First-principles data

| Compound | Symmetry | Case | Functional | Remark | Result |
|---|---|---|---|---|---|
| Mg$_2$Zr$_2$Zn | - | slab model of the (001) surface, thickness ≈ 10 Å, indices referred to the ordered cell | HISS+SOC | - | work function φ 2.8 eV |
| Hf$_2$V$_3$W$_4$ | Immm, no. 71 | - | r2SCAN | - | average DOS within approximately ±0.4 eV of the Fermi level 0.968 states/eV per atom; enthalpy of mixing ΔH$_{mix}$ from the I4/mmm end members Hf$_5$W$_4$ and V$_5$W$_4$ 38.02 meV/atom |
| MgMnPd$_6$ | I4mm, no. 107 | (100) facet, 5.8 Å thick film | PBEsol | - | magnetization M 0.6 μB per atom |
| Pd$_8$InGa$_2$ | Immm, no. 71 | (001) facet, 6.1 Å thick film | PBEsol | - | work function φ 5.0 eV |
| GaVO4 | C2/m | - | optB88-vdW | - | hole conductivity effective mass (directional harmonic mean) 1.983 m₀ |
| Pt$_2$Pd$_2$Ni$_5$ | C2/m, no. 12 | (100) facet, 10.4 Å thick film | HISS | doubtful: it includes the strain energy of another functional's geometry | surface formation energy 1.6 J/m2 |
| Rb2P2MnS6 | P21/c | (010) surface, 18.3 Å film | LDA | - | ionization potential 4.2 eV |
| In4PAs3 | Pmn21 | (010) surface, 17.1 Å film | PET-MAD-S 1.6+D3(BJ) (machine-learned potential) | - | surface formation energy 0.7 J/m2 |
| GaAlBAs2P | C2 | - | PBEsol | doubtful: it relaxed to a cell whose proportions differ from the given one's by over 8% | cell volume per atom 19 A^3/atom |
| Ag2CO3 | P21/m | Ru substituting for Ag, 1 in 12 | PBEsol | doubtful: differences from other cells or methods may come from unequal k-meshes, smearings or other settings | highest spin magnetic moment among all atomic sites 1.599 μB |
| Zr$_2$TiS$_6$ | C2/m, no. 12 | nanosheet, thickness 1 layer | HSE06+D3 | - | cleavage energy 0.3 J/m2 |
| ordered In$_{0.2}$Ga$_{0.2}$Al$_{0.6}$P | Imm2, no. 44 | (100) facet, 7.8 Å thick film | r2SCAN | - | conduction band minimum below the vacuum level 4.1 eV |
| Ga5NAs4 | Imm2 | (100) surface, 5.8 Å film | LDA | - | computed lowest direct band-gap energy E$_{dir}$ 0.666 eV |
| Ru$_2$Si | C2/m, no. 12 | neutral Ru antisite on the Si site, calculated in a cell of 36 atoms | HSEsol | - | average DOS within approximately ±0.4 eV of the Fermi level 0.505 states/eV per atom |
| Li2MgRuO4 | P2/m | neutral Li interstitial, 32-atom cell | OFR2 | - | M$_{tot}$ per cell 7.001 μB; highest spin magnetic moment among all atomic sites 1.384 μB |
| Na$_2$ScCrO$_4$ | P2/m, no. 10 | Co-on-Cr substitution, 1/4 substitution | EV93 | doubtful: the moment doesn't fit the electron count, so bands are partly filled on this k-mesh | M$_{tot}$ per cell 12.16 μB; highest spin magnetic moment among all atomic sites 2.818 μB |